DFT results

At the transition-state theory on r2SCAN+rVV10 (no better than guessing on published processes) level, the initial uptake of tetrakis(tert-butoxo)hafnium after the inhibitor butylphosphonic acid (100 Pa; a full layer wherever it stays) on clean Cu(111) vs. amorphous HfO2 with 6.7 OH/nm² (precursor at 10 Pa) (remark: this method missed its lab check on sticking probabilities; first steps on ideal surfaces, not a film's selectivity; one patch of a glass that a learned potential made; this approach missed its lab check on selectivity; uptake on Cu(111) is rough; uptake on HfO2 is rough) shows a log10 of the uptake rate on Cu(111) over that on HfO2 (150 °C) of -28.3, a log10 of the uptake rate on Cu(111) over that on HfO2 (250 °C) of -22.6 and a log10 of the uptake rate on Cu(111) over that on HfO2 (350 °C) of -18.8.